At the PBEsol at r2SCAN's lattice level, Sc on Hf's site next to interstitial H in HfO2 (Pca21) (charge -2, C1 symmetry) shows an interatomic distance d_H–Hf from the defect H, averaged over 2 adjacent Hf atoms of 1.979 Å.